| formula | space group | system | functional | remark | result |
|---|---|---|---|---|---|
| W_2 on α-cristobalite SiO2(101) with 4.9 Cl/nm² | - | lowest flat-lying form | r2SCAN+rVV10 | - | closest W···W contact within the cluster 2.11 Å; d_min(Cl_surf) 2.91 Å; Σq_Bader over the cluster atoms 0.10 e; cluster net spin magnetic moment from Hirshfeld analysis 0.1 Bohr magnetons; adhesion energy relative to the free cluster frozen in its supported geometry (positive = bound) 0.66 eV |
| low-density amorphous InGaZnO4 (4.75 g/cm³) | - | O atom (bonded to 2 In and 1 Ga at 1.82 to 2.15 Å), defect-free, quenched sample 4 | HSE06 on r2SCAN geometries | such values missed their lab check; a learned potential made the glass | ¹⁷O NMR quadrupolar coupling parameter C_Q 5.15 MHz |
| Si | - | complex of In on a lattice site and a Fe interstitial, charge 0, spin 3/2, about C2v symmetry, nucleus: Si with 3 Si at 2.33 to 2.34 Å, 1 Fe at 2.45 Å and 1 In at 2.62 Å, 2.45 Å from the atom with the most spin, mean of 2 alike | r2SCAN on HSE06 geometries | - | net spin within the atom's Voronoi cell 0.094 electrons |
| the gas-phase ion-pair formation e⁻ + AlH2(SMe) → AlH(SMe)⁺ + H⁻ + e⁻ | - | - | B2GP-PLYP-D3(BJ)//ωB97X-D3(BJ) | not checked against measurements | 0 K thermochemical threshold energy 9.83 eV |
| β-Si3N4 (0001) with surface densities of 6.0 nm⁻² for NH2 and 6.0 nm⁻² for NH | - | C atom (in C7H9Ru; bonded to 3 H and C) of the adsorbed product of the step N-H* + Ru(EtCp)2 → N-Ru(EtCp)* + EtCpH, coverage 0.67 per nm² | r2SCAN+rVV10 | the product may have lower forms | C–H bond length 1.09 Å; d(C–C) 1.52 Å; height above the topmost non-hydrogen atom of the adsorbate-free surface 2.6 Å |
| Mo | Im-3m | Ar on Mo's site at the 1/2⟨111⟩ edge dislocation, Burgers vector 1/2⟨111⟩, line along ⟨112⟩, glide plane (110), one defect per 7.7 Å of line | DFT-PBEsol | - | Ar nearest-neighbour distance in bulk 2.73 Å; net charge on the argon atom from Löwdin population analysis, in the bulk 0.43 e |
| self-trapped holes (a peroxide at charge +2) in amorphous Ga-Zn oxide (Ga:Zn = 2:1) | - | on atoms within a few Å of an O site at the top of the valence band, originally bonded to Ga at 1.85 Å, Zn at 1.91 Å, Zn at 1.94 Å | HISS | a learned potential made the glass; not checked against measurements, and a related check on crystals missed; one site in one model | (+2/0) charge transition level below the CBM 3.24 eV; (+2/0) charge transition level above the VBM 1.01 eV |
| amorphous-phase Al3V | - | melt-quenched | DFT-PBEsol | a learned potential made the glass | characteristic distance from V to its nearest V neighbour 2.52 Å; typical distance from V to its nearest Al neighbor 2.55 Å; characteristic distance from Al to its nearest Al neighbour 2.62 Å |
| aqueous half-reaction [Mn(NH3)6]³⁺ + e⁻ ⇌ [Mn(NH3)6]²⁺ | - | - | ωB97M-V/SMD//B3LYP-D4 with no outer waters and a literature proton hydration energy | this method missed its lab check; the method's mean absolute error on like measurements is 0.49 V | standard redox potential (vs. SHE) 1.22 V |
| gas-phase reaction HfCl3I → HfCl2I + Cl | - | - | ωB97M-V//PBE0-D3(BJ) | not checked against measurements | ΔH_diss(298 K) of the bond 502.3 kJ/mol; ΔG_rxn at 298 K and 1 bar 460 kJ/mol; ΔG_rxn at 500 K and 1 bar 431 kJ/mol; ΔG_rxn at 700 K and 1 bar 402 kJ/mol |
| ZnEt2 adsorbed on bare Ti(0001) | - | coverage 0.84 per nm², intact | r2SCAN+rVV10 | this method missed its lab check; the slab's magnetism is unchecked; the slab's magnetism is probably much exaggerated; at best metastable, as a reacted form is lower in r2SCAN+rVV10 | adsorption energy, defined as E(adsorbate/surface) − E(surface) − E(free adsorbate) -1.89 eV |
| CH3CH2I(ads) → CH2CH2I(ads) + H(ads) on the Ru(0001) surface | - | - | rev-vdW-DF2 | this method missed its lab check; the saddle is mainly another motion than the bond's breaking; a reactant or product has no intact minimum; further bonds break past the saddle | forward activation barrier from the adsorbed reactant 0.10 eV; transition-state energy referenced to the vapor-phase reactant -1.33 eV |
| a Ge dangling bond (backed by three Ge) with added F near the interface of HfO2 on Ge(001) | - | 0.4 Å into the Ge from interface 1, the upper (001) face of Ge against HfO2 | DFT-r2SCAN | one site in one model; shallow levels aren't counted; a lower structure may be missing | single stable charge state over the full range of E_F in the Ge gap 0.00 e |
| clean Cu(111) | - | reaction [C2H5O]* + HfCp(NMe2)3 → NMe2* + [C2H5O]Hf(C5H5)(NMe2)2 (HfCp(NMe2)3 = (cyclopentadienyl)tris(dimethylamido)hafnium) at a full inhibitor layer of ethanol (bound by EtOH → C2H5O* + ½ H2; 4.7 per nm²), 1.48 nm² cell | optB88-vdW//r2SCAN+rVV10 | not checked against measurements; the separated products may be too high | reaction energy including product desorption, relative to the separated reactants 0.59 eV |
| ferroelectric orthorhombic HfO2 | - | P interstitial | DD-RSH-CAM | a lower state may be missing; this method missed its lab check | (+3/+1) charge transition level above the VBM 4.27 eV; (+3/+1) charge transition level below the CBM 2.84 eV; (+1/-1) charge transition level above the VBM 4.56 eV; (+1/-1) charge transition level below the CBM 2.54 eV; (-1/-3) charge transition level above the VBM 5.05 eV; (-1/-3) charge transition level below the CBM 2.06 eV |
| hydroxylated hexagonal La2O3(0001), with 10.0 OH per nm² | - | N atom (in C6H16HfN2; bonded to 2 C and Hf; one of 2 alike) of the adsorbed product of the step O-H* + O-Hf(NEtMe)3* → (O)2Hf(NEtMe)2* + HNEtMe (earlier: Hf(NEtMe)4 binds at O-H and loses NEtMe as HNEtMe), coverage 0.83 per nm² | PBEsol ΔSCF on r2SCAN+rVV10 geometries | not checked against measurements; one of several forms of this termination; the surface is metastable, as it has a lower form; the product may have lower forms; a little less sure, as it converged slowly | ΔBE(N 1s) relative to N bonded to 2 C and 1 Hf in Hf(NEtMe)4(g) -1.85 eV |
| m-ZrO2 (001) slab in vacuum (P21/c, 6 cation layers) | - | with 1 × (3 O replaced by 2 N) on each face per 27 Å² cell | one-shot HSE06 on r2SCAN+rVV10 orbitals and geometries | this method missed its lab check; the k-mesh can miss a band edge | E_vac − E_VBM(bulk) averaged over both surfaces 8.63 eV |
| 4H-SiC(0001), with one H on each top Si atom, after replacing 9.2 H per nm² by F | - | 0.98 nm² cell | r2SCAN+rVV10 | a rebuilt layer, which a real surface needn't reach; on the hexagonally stacked one of this polytype's two terraces | mean atoms-in-molecules (AIM) charge by Bader partitioning for added F with Si coordination number 1 -0.86 e; r(F-Si), average bond length for added F atoms bonded to 1 Si 1.587 Å |
| gas-phase dissociative electron attachment e⁻ + CuH(dmap) → Cu(dmap)⁻ + H | - | dmap: 1-dimethylamino-2-propoxo | ωB97M-V//ωB97X-D3(BJ) | not checked against measurements | 0 K thermochemical threshold energy 1.93 eV |
| Ni at the coincidence interface of Cu(111) with Ti-terminated TiN(111) | - | most stable interstitial site, one solute atom per 0.66 nm², matched at 4:3 surface cells, rotated by 30°, TiN strained by -2.4% and -2.4% | DFT-r2SCAN | not checked against measurements; an idealized interface, with no sites tried inside the TiN | segregation energy relative to a substitutional site in bulk Cu (negative = favorable segregation) 0.78 eV |
| Pt3Sc2Si2 | Pbam, #55 | r2SCAN structure, axes c < a < b | HSE06 + Boltzmann transport with a constant mean free path | the same calculation in r2SCAN missed its lab check; the mean Hall coefficient's sign depends on the scattering that is assumed; so anisotropic that a polycrystal's value can lie far from the mean | apparent carrier conc. n_Hall at 295 K (from magnitude of avg. R_H) 1.14 ×10²² cm⁻³; μ_H(295 K) per nm of mean free path 0.755 cm² V⁻¹ s⁻¹ |
| hydroxyl-terminated wurtzite ZnO(0001) with bridging OH at a surface density of 5.6 nm⁻² | - | surface Zn atom (bonded to 5 O; 1.0 Å below the adsorbate-free surface's top heavy atom; one of 2 alike) beside the adsorbed product of the step OH* + aniline → NHPh* + H2O, coverage 0.92 per nm² | r2SCAN ΔSCF on r2SCAN+rVV10 geometries | the slab has an unscreened polarization field; the slab's own field lowers the top's lines by roughly 0.2 eV against the substrate's; the product may have lower forms | XPS chemical shift of Zn 2p3/2 from the substrate component 0.10 eV; initial-state term of ΔE_B(Zn 2p3/2) relative to the substrate line -0.43 eV |
| Si0.75Ge0.25(110)/SiO2 interface with Si0.75Ge0.25 pseudomorphically strained to Si | - | Si dangling bond (backed by three Si, a centre of the Pb family) with added H near the interface, 1.0 Å into the Si0.75Ge0.25 from interface 1 | DFT-HSE06 | one site in one model | net spin moment, q = 0 0.00 Bohr magnetons |
| gas-phase dissociation AlH3(thf)⁺ → AlH3⁺ + THF | - | thf: tetrahydrofuran | ωB97M-V//ωB97X-D3(BJ) | not checked against measurements | 0 K dissociation energy 2.99 eV |
| amorphous In-Ga-Zn oxide (In:Ga:Zn = 4:2:3) | - | O atom (neighbours Ga at 1.93 Å (which has 3 O), In at 2.07 Å (4 O), In at 2.09 Å (5 O), Zn at 2.21 Å (5 O); 2.95 Å from the defect) at an O vacancy holding one H (charge +1; as H on metal; the missing O was bonded to 1 In, 1 Ga and 1 Zn; nearest metals Ga at 1.9 Å, Zn at 2.3 Å, In at 2.6 Å, Zn at 3.0 Å and In at 3.5 Å) | DFT-r2SCAN | such values missed their lab check; a learned potential made the glass | ¹⁷O NMR quadrupolar coupling parameter C_Q 3.45 MHz; electric-field-gradient (EFG) asymmetry η 0.41 |
| five-coordinate site of ScF3(100) | - | reaction Sc* + 3 F* + 2 H(Me2amd)(g) → Sc vacancy + ScF(Me2amd)2(g) + 2 HF(g) (Me2amd = N,N'-dimethylacetamidinate) at a top Sc atom (originally bonded to 5 F), 1.62 nm² cell | rev-vdW-DF2//r2SCAN+rVV10 | r2SCAN+rVV10 missed its lab check on which materials etch; the vacancy's form may be peculiar to r2SCAN+rVV10 | overall reaction energy, normalised to the number of atoms removed 5.53 eV |
| SiPh(OMe)3 adsorbed on bare W(110) | - | coverage 0.67 per nm², intact | r2SCAN+rVV10 | this method missed its lab check | adsorption energy, defined as E(adsorbate/surface) − E(surface) − E(free adsorbate) -4.71 eV |
| gas-phase abstraction TiCpCl3 + H → TiCpCl2 + HCl | - | - | PW6B95-D3(BJ)//ωB97X-D3(BJ) | the same calculation in ωB97M-V missed its lab check on activation energies | activation enthalpy ΔH‡ at 298 K for the doublet pathway from isolated reactants 16.0 kJ/mol |
| dissociative electron capture by Rh(O2CH)2 in the gas phase giving Rh(O2CH) + O2CH⁻ | - | - | B2GP-PLYP-D3(BJ)//ωB97X-D3(BJ) | not checked against measurements | 0 K thermochemical threshold energy 0.41 eV |
| anatase TiO2 with 1 Be for Ti and 1 O vacancy in 12 formula units | - | lowest arrangement found, stress-free, space group Cm, the ideal anatase cell's axes a ≤ b | PBEsol on r2SCAN+rVV10 geometries | not checked against measurements | mean Ti Born charge Z* parallel to a 6.01 e; mean Born effective charge Z*_bb of Ti 5.80 e; avg. Ti Born effective charge (BEC, cc component) 5.40 e; mean Be Born charge Z* parallel to a 3.19 e; mean Born effective charge Z*_bb of Be 1.69 e; avg. Be Born effective charge (BEC, cc component) 2.25 e |
| gaseous HfI4 | - | name: hafnium tetraiodide | ωB97M-V//ωB97X-D3(BJ) | not checked against measurements; probably a little low, as the bonds to iodine come out too short | E(neutral) − E(anion) with both at the neutral equilibrium geometry 1.40 eV; anion vertical electron detachment energy (VEDE) 2.09 eV |
| isolated neutral Ru–W diatomic system | - | lowest electronic state found, the interaction energy over the bare nuclei's repulsion | scalar-relativistic r2SCAN | not checked against measurements | screening function at an interatomic distance of 0.35 Å 0.0807; screening function at an interatomic distance of 0.4 Å 0.0631; screening function at an interatomic distance of 0.45 Å 0.0494; screening function at an interatomic distance of 0.5 Å 0.0386; screening function at an interatomic distance of 0.6 Å 0.0246; screening function at an interatomic distance of 0.7 Å 0.0164 |